r²SCAN run on additional nickel atom in the amorphous MgAl2O4 matrix, charge 0, mean over cells' lowest sites (remark: a learned potential made the glass) finished: Bader charge on the Ni atom = -0.04 e, total spin moment M_tot = 0.0 μB
r²SCAN run on interstitially incorporated Ni in H-containing amorphous SiOCN (11% H), charge -1, mean over cells' lowest sites (remark: the glass is a bond-switching model) finished: Bader charge on the Ni atom = 0.16 e, total spin moment M_tot = 1 μB
r2SCAN on r2SCAN+rVV10 geometries run on clean NiSi(010) (Pnma setting, b the shortest axis), surface Ni atom (bonded to H and 4 Si, and to C and B of the adsorbate; 0.2 Å above the adsorbate-free surface's top heavy atom) beside intact adsorbed BMe3, coverage 0.89 per nm² (remark: the thin slab distorts; the surface is metastable, as it has a lower form) finished: ground-state QTAIM charge of Ni = -0.29 e, Bader charge on Ni in the core-hole state, including the charge of the hole = 0.07 e
r²SCAN run on an extra Ni atom in amorphous Y2Si2O7, charge +2, mean over cells' lowest sites (remark: a learned potential made the glass) finished: Bader charge on the Ni atom = 1.26 e, total spin moment M_tot = 2 μB